Simulation summary

When AuCu3-type Pt3Y is calculated with r²SCAN+SOC, the bulk modulus is 187 GPa.
When WCoNi2Si8 (space group P4mm) is calculated with PET-OMat-S (machine-learned potential), the bulk modulus is 165 GPa.
When ZnSiO3 (space group R3c) is calculated with rigid-ion Morse (force field), the bulk modulus is 190 GPa. When ZnSiO3 (ilmenite) is measured, the bulk modulus is 216 GPa (K' assumed 4, static compression XRD).
We ran PET-OMAD-S (machine-learned potential) on AlSc4N5 (space group R-3m) and found that its bulk modulus is 208 GPa.
We ran AM05 on PtH (space group Fm-3m) (remark: doubtful: the cell is unstable against strain in DFT) and found that its bulk modulus is 254 GPa.
When W3Fe5 (space group Im-3m) is calculated with PET-OMat-S (machine-learned potential), the bulk modulus is 213 GPa.
When LiIn (space group Pm-3m) (on the lattice of LiPb) is calculated with DFT-r2SCAN, the bulk modulus is 18 GPa. Experimentally, unstrained LiIn (Fd-3m) has a bulk modulus of 47 GPa.
When FeTlO3 (space group R-3c) is calculated with PET-OMat-S (machine-learned potential), the bulk modulus is 138 GPa.